1. dilithium hexafluoroiridate (Li₂IrF₆) (No. 136): DFT (r2SCAN) in-plane (ab) hole effective mass 5.6 m0
2. ZrTiRh2Sb2 (Pm): DFT (r2SCAN) hole effective mass at 4° from the a axis 0.73 m0, m* of holes at 4° from the normal to (001) 0.77 m0, mh* along b 0.80 m0
3. LiAcOsH6 (P-6m2): DFT (r2SCAN) in-plane (ab) hole effective mass 4.3 m0, c-axis hole effective mass 1.1 m0
4. Rb2PdIBr3 (Amm2): r2SCAN+rVV10 hole effective mass along the a axis 1.0 m0